Calculated properties

C [Fd-3m], Pt on C's site, charge -1, spin 3/2, about Td symmetry, nucleus: C with 4 C at 1.54 Å, 4.62 Å from the atom with the most spin, mean of 4 alike by r2SCAN on HSE06 geometries (remark: in a test radical the isotropic part was over 25% off the all-electron value) → isotropic ¹³C hyperfine coupling a 3.02 MHz, axial ¹³C hyperfine coupling b (A∥ = a + 2b) 0.12 MHz
4H-SiC, pair made of Cl incorporated on the C sublattice and vanadium incorporated on the Si sublattice, 4H polytype, charge +3, spin 1/2, on the quasi-cubic site of C and the quasi-cubic site of Si, about Cs symmetry, nucleus: C with 4 Si at 1.94 to 2.01 Å and 1 V at 2.22 Å, 2.22 Å from the atom with the most spin by hybrid DFT (HSE06) → isotropic ¹³C hyperfine coupling a -4.92 MHz, axial ¹³C hyperfine coupling b (A∥ = a + 2b) 2.48 MHz, net spin on the atom (in its Voronoi cell) 0.017 electrons, net s spin on the atom (in its PAW sphere) -0.001 electrons, net p spin on the atom (in its PAW sphere) 0.006 electrons
Si2N2O [No. 36], B-C pair (BSi–CN), charge -1, spin 1/2, about C1 symmetry, nucleus: C with 1 B at 1.63 Å and 2 Si at 1.81 Å, part of the defect and with the most spin by PBEsol on HSE06 geometries → isotropic ¹³C hyperfine coupling a 52.2 MHz, axial ¹³C hyperfine coupling b (A∥ = a + 2b) 62.9 MHz, net spin on the atom (in its Voronoi cell) 0.743 electrons
α-quartz SiO2 [No. 154], C-S pair (CO–SO), charge +1, spin 1/2, about C1 symmetry, nucleus: C with 1 S at 1.76 Å and 2 Si at 1.86 Å, part of the defect and with the most spin by r2SCAN on HSE06 geometries (remark: in a test radical the isotropic part was over 25% off the all-electron value) → isotropic ¹³C hyperfine coupling a 137 MHz, axial ¹³C hyperfine coupling b (A∥ = a + 2b) 69.5 MHz